DFT results

Compound; Symmetry; Functional; Result
orthorhombic CuCaCsF6; Imma; DFT-r2SCAN; "average QTAIM atomic volume of Cs 36.8 Å3; average QTAIM atomic volume of Ca 12.0 Å3; average QTAIM atomic volume of Cu 6.9 Å3; average QTAIM atomic volume of F 15.4 Å3"
hexagonal cobalt(II) telluride (CoTe); P6_3/mmc; DFT-r2SCAN; "average QTAIM atomic volume of Co 12.2 Å3; average QTAIM atomic volume of Te 25.1 Å3"
hexagonal La10Ge3Te3; P-62m; DFT-r2SCAN; "average QTAIM atomic volume of La 27.8 Å3; average QTAIM atomic volume of Ge 35.5 Å3; average QTAIM atomic volume of Te 37.4 Å3"
CsCuRuF6; C2/c; DFT-r2SCAN; "average QTAIM atomic volume of Cs 37.9 Å3; average QTAIM atomic volume of Cu 8.9 Å3; average QTAIM atomic volume of Ru 12.2 Å3; average QTAIM atomic volume of F 14.1 Å3"
monoclinic C16H13BrO2; Cc; r2SCAN+rVV10; "average QTAIM atomic volume of C 10.0 Å3; average QTAIM atomic volume of H 6.2 Å3; average QTAIM atomic volume of O 12.9 Å3; average QTAIM atomic volume of Br 35.0 Å3"
orthorhombic In4ICl3; Cmmm; r2SCAN+rVV10; "average QTAIM atomic volume of In 30.9 Å3; average QTAIM atomic volume of I 47.1 Å3; average QTAIM atomic volume of Cl 33.0 Å3"
hexagonal Sn3La10Ge3; P-62m; DFT-r2SCAN; "average QTAIM atomic volume of La 28.2 Å3; average QTAIM atomic volume of Sn 42.2 Å3; average QTAIM atomic volume of Ge 36.7 Å3"
orthorhombic Rh6ScSrB4; Pmmm; DFT-r2SCAN; "average QTAIM atomic volume of Sr 15.7 Å3; average QTAIM atomic volume of Sc 11.4 Å3; average QTAIM atomic volume of Rh 16.4 Å3; average QTAIM atomic volume of B 7.6 Å3"
FeNi2Pt3; Cmmm; DFT-r2SCAN; "average QTAIM atomic volume of Fe 9.4 Å3; average QTAIM atomic volume of Ni 10.2 Å3; average QTAIM atomic volume of Pt 16.8 Å3"
orthorhombic Al7Mn5Hf; Imm2; DFT-r2SCAN; "average QTAIM atomic volume of Hf 15.9 Å3; average QTAIM atomic volume of Mn 17.1 Å3; average QTAIM atomic volume of Al 12.7 Å3"
Cs3Ag2BiBr8; P-3m1; r2SCAN+rVV10; "average QTAIM atomic volume of Cs 41.7 Å3; average QTAIM atomic volume of Ag 25.9 Å3; average QTAIM atomic volume of Bi 21.6 Å3; average QTAIM atomic volume of Br 41.9 Å3"
Ba2La2Bi2P; I4/mmm; r2SCAN+rVV10; "average QTAIM atomic volume of Ba 35.0 Å3; average QTAIM atomic volume of La 25.2 Å3; average QTAIM atomic volume of Bi 63.7 Å3; average QTAIM atomic volume of P 29.7 Å3"
monoclinic Au2Cs6H3Cl; C2/m; r2SCAN+rVV10; "average QTAIM atomic volume of Cs 40.0 Å3; average QTAIM atomic volume of Au 38.9 Å3; average QTAIM atomic volume of H 20.5 Å3; average QTAIM atomic volume of Cl 38.7 Å3"
monoclinic UCaNa2Se4; P2/m; r2SCAN+rVV10; "average QTAIM atomic volume of Na 9.6 Å3; average QTAIM atomic volume of Ca 13.7 Å3; average QTAIM atomic volume of U 20.9 Å3; average QTAIM atomic volume of Se 38.2 Å3"
monoclinic UIn3Cl7; Cm; r2SCAN+U; "average QTAIM atomic volume of In 32.5 Å3; average QTAIM atomic volume of U 19.0 Å3; average QTAIM atomic volume of Cl 32.5 Å3"
Na3Li3ZnF8; R-3m; DFT-r2SCAN; "average QTAIM atomic volume of Na 7.6 Å3; average QTAIM atomic volume of Li 3.1 Å3; average QTAIM atomic volume of Zn 8.2 Å3; average QTAIM atomic volume of F 15.2 Å3"
monoclinic Al7Cu10; C2/m; DFT-r2SCAN; "average QTAIM atomic volume of Cu 16.5 Å3; average QTAIM atomic volume of Al 8.7 Å3"
Sc2MgNb; P4/mmm; DFT-r2SCAN; "average QTAIM atomic volume of Sc 15.1 Å3; average QTAIM atomic volume of Mg 26.6 Å3; average QTAIM atomic volume of Nb 31.2 Å3"
tetragonal RuCrTa6; I4/mmm; DFT-r2SCAN; "average QTAIM atomic volume of Ta 16.7 Å3; average QTAIM atomic volume of Cr 13.2 Å3; average QTAIM atomic volume of Ru 19.6 Å3"
tetragonal GaCuLaGe2; I-4m2; DFT-r2SCAN; "average QTAIM atomic volume of La 22.6 Å3; average QTAIM atomic volume of Cu 15.2 Å3; average QTAIM atomic volume of Ga 16.6 Å3; average QTAIM atomic volume of Ge 21.5 Å3"
monoclinic vanadium diselenide (VSe2); C2/m; r2SCAN+rVV10; "average QTAIM atomic volume of V 9.7 Å3; average QTAIM atomic volume of Se 26.0 Å3"
orthorhombic SnScCuS3; Pnma; DFT-r2SCAN; "average QTAIM atomic volume of Cu 13.3 Å3; average QTAIM atomic volume of Sc 10.1 Å3; average QTAIM atomic volume of Sn 25.0 Å3; average QTAIM atomic volume of S 25.8 Å3"
cubic Ga2Mg6N; Fm-3m; DFT-r2SCAN; "average QTAIM atomic volume of Mg 7.3 Å3; average QTAIM atomic volume of Ga 46.7 Å3; average QTAIM atomic volume of N 20.6 Å3"
tetragonal Sn4AgNi3La2; P-4m2; DFT-r2SCAN; "average QTAIM atomic volume of La 22.9 Å3; average QTAIM atomic volume of Ni 17.2 Å3; average QTAIM atomic volume of Ag 20.9 Å3; average QTAIM atomic volume of Sn 23.5 Å3"
Ca4PuH10; R-3m; DFT-r2SCAN; "average QTAIM atomic volume of Ca 13.6 Å3; average QTAIM atomic volume of Pu 23.4 Å3; average QTAIM atomic volume of H 11.8 Å3"
tetragonal Al3MgLa12; P4/mmm; DFT-r2SCAN; "average QTAIM atomic volume of La 30.6 Å3; average QTAIM atomic volume of Mg 30.0 Å3; average QTAIM atomic volume of Al 36.6 Å3"
monoclinic Ag2Mg3La2; C2/m; DFT-r2SCAN; "average QTAIM atomic volume of La 28.1 Å3; average QTAIM atomic volume of Mg 14.2 Å3; average QTAIM atomic volume of Ag 40.6 Å3"
tetragonal SnMnCu2Te4; I-42m; r2SCAN+rVV10; "average QTAIM atomic volume of Cu 17.0 Å3; average QTAIM atomic volume of Mn 17.3 Å3; average QTAIM atomic volume of Sn 26.3 Å3; average QTAIM atomic volume of Te 38.4 Å3"
Sr3HfV2O9; C2; r2SCAN+U; "average QTAIM atomic volume of Sr 15.8 Å3; average QTAIM atomic volume of Hf 9.4 Å3; average QTAIM atomic volume of V 6.7 Å3; average QTAIM atomic volume of O 12.7 Å3"
hexagonal Sn2Pd6Ge; P-62m; DFT-r2SCAN; "average QTAIM atomic volume of Pd 17.1 Å3; average QTAIM atomic volume of Sn 16.4 Å3; average QTAIM atomic volume of Ge 12.3 Å3"
rhombohedral La2SbS; R-3m; r2SCAN+rVV10; "average QTAIM atomic volume of La 23.7 Å3; average QTAIM atomic volume of Sb 41.8 Å3; average QTAIM atomic volume of S 30.2 Å3"
monoclinic Zn2Pd4La3; C2/m; DFT-r2SCAN; "average QTAIM atomic volume of La 23.2 Å3; average QTAIM atomic volume of Pd 23.4 Å3; average QTAIM atomic volume of Zn 17.7 Å3"